DFT results

Crystal & Symmetry & Case & Theory & Mean atomic volume [Å^3/atom] \\
\hline
YZr$_{4}$O$_{9}$ & No. 1 & at 5 GPa & r2SCAN meta-GGA & 12 \\
AuGaSe$_{2}$ & No. 84 & -1% biaxial strain in the (110) plane & DFT (PBEsol) & 29 \\
K$_{6}$AgAuO$_{2}$ & No. 187 & - & AM05 & 32 \\
In$_{2}$GaN$_{3}$ & No. 156 & - & PET-OMat-S (machine-learned potential) & 15 \\
AuCoO$_{2}$ & No. 166 & - & r2SCAN meta-GGA & 11 \\
Pb$_{3}$SnS$_{4}$ & No. 12 & - & DFT (PBEsol) & 25 \\
HfSn2GeO8 & P2/m & - & r2SCAN meta-GGA & 12 \\
Tl$_{4}$SbAsBi$_{2}$ & No. 82 & - & N12 & 38 \\